According to HSE06 on r2SCAN geometries, an O atom (bonded to 2 Ga and 1 Zn; 3.77 Å from the defect) at interstitial H (charge -1; as H on metal; nearest metals Zn at 1.7 Å, Zn at 1.8 Å, Ga at 2.5 Å, Zn at 3.1 Å and Ga at 3.3 Å) in amorphous Ga-Zn mixed oxide with a molar Ga-to-Zn ratio of 1:1 (remark: such values missed their lab check; a learned potential made the glass; usually not the lowest form at this charge) has a ¹⁷O C_Q of 5.69 MHz. According to r2SCAN+rVV10, Ir adatom on freestanding perfect graphene, biaxially stretched by 6% (relaxed adsorbed position, 72 atoms per periodic cell of the sheet) has a work function of the atom-bearing side of 4.49 eV.